r2SCAN+U run on Cu3VO4 (I-42m) finished: density = 5.52 g/cm³, energy above competing phases = 55 meV/atom
VASP (PBEsol, Makov-Payne) run on Sn in Al30Ga16B2N48 finished: (+/−) depth = -0.231 eV, correlation energy U = 0.564 eV, optical ionisation energy = 1.14 eV
r2SCAN+rVV10 run on As2O3 (Cc) finished: hole self-trapping energy = 0.14 eV, depth of the self-trapped hole's level = 1.09 eV
RPBE run on Th3In5Po2 (001) (I4/mmm) finished: adsorption energy of C by RPBE = 3.29 eV, adsorption energy of CO by RPBE = -0.44 eV, adsorption energy of C less that of CO by RPBE = 3.73 eV